DFT results

BaSrPtSb (F-43m, #216)
functional: r²SCAN+rVV10
remark: the magnetic order is undecided
largest atomic moment: 0.09 μB
magnetisation: 0.02 T
size of the spin polarisation at Fermi level: 26 %
lead of parallel spins over the best other order: 1 meV per magnetic atom

ordered Rb0.5Li0.5Ir2B2 (P4/mmm, #123), (001) surface
functional: DFT-PBE
work function: 1.54 eV

Be2AsI (P-3m1, #164)
functional: HSE06+D3
computed band gap: 0.71 eV

As incorporated into Al22Ga14N36
functional: VASP (PBE+U)
level above the valence edge: 0.5771 eV
barrier to hole capture: 0.0524 eV
log10 of the hole capture coefficient: -6.69 cm³/s

ZrNiP (P-6m2)
functional: DFT-PBEsol
formation energy: -1.26 eV per atom

PdPtCu (P-3m1, #164), (0001) surface
functional: DFT-r2SCAN
adsorption energy of O by r2SCAN: 1.46 eV
adsorption energy of OH by r2SCAN: 0.85 eV
adsorption energy of O less that of OH by r2SCAN: 0.61 eV

RbCu2Br3 (Cmcm, #63)
functional: DFT-HSE06
computed least direct gap: 3.41 eV

Si: silicon with 2 C and 1 O added, and 1 Si removed, structure 19d19f
functional: our DFT code (PBEsol)
energy from the start: -1.41 eV

NaScO2 (P63/mmc, #194)
functional: DFT-r2SCAN
electronic permittivity by r2SCAN: 3.54

monocalcium aluminate (CaAl2O4) (P2/m, #10)
functional: DFT-r2SCAN
density: 3.48 g/cm³
cohesive energy: 6.17 eV/atom
experimental value: CaAl2O4 (P21/c): density 2.98 g/cm³

YRu2Si2 (I4/mmm, #139)
functional: DFT-PBE
volume: 16.8 Å³ per atom

V9Pt (P4/mmm, #123), (001) surface
functional: DFT-PBE
work function: 4.42 eV

AlGeS (R-3m)
functional: r²SCAN+D4
formation energy: -0.66 eV per atom

ordered Ge0.1Si0.9C (Cm, #8)
functional: DFT-r2SCAN
net magnetic moment: 0.00 μB per atom

Nb30Al6Sn18O (P-62m, #189), spin-unpolarized
functional: DFT-r2SCAN
density: 8.33 g/cm³
cohesive energy: 5.27 eV/atom
states at Fermi level: 0.402 per eV per atom

MgH2F4 (Pmn21, #31), (010) surface
functional: r²SCAN+rVV10
surface energy: 0.26 J/m²

ThCu2P2 (P-3m1, #164), (0001) surface
functional: r²SCAN+rVV10
ionization potential: 4.54 eV

SiO2: α-quartz with 3 C and 1 H added, and 3 Si removed, in charge state +1, structure e89254
functional: DFT-r2SCAN
energy from the start: -0.38 eV

ThAlCN (P63mc, #186)
functional: r²SCAN+rVV10
volume: 15.4 Å³ per atom

Al2O3: α-Al2O3 with 1 C, 1 N and 1 H added, and 1 Al removed, in charge state −1, structure ff96a0
functional: our DFT code (PBEsol)
energy from the start: -7.32 eV

Cu3SnS4 (P-43m)
functional: DFT-r2SCAN
volume: 19.2 Å³ per atom

CaNiSiH (Pnma, #62)
functional: r²SCAN+rVV10
density: 3.67 g/cm³
energy above competing phases: 160 meV/atom
cohesive energy: 4.08 eV/atom
states at Fermi level: 0.38 per eV per atom

Cd4SiSe6 (Cc, #9)
functional: r²SCAN+rVV10
formation energy: -0.68 eV per atom

Bi2GeO5 (Cmc21, #36)
functional: DFT-r2SCAN
computed band gap: 3.01 eV
experimental value: Bi2GeO5 (orthorhombic, Cmc21): optical gap 3.35 eV (powder, nanostructure, from absorption edge near 370 nm, nanosheet microflowers, UV-vis diffuse reflectance)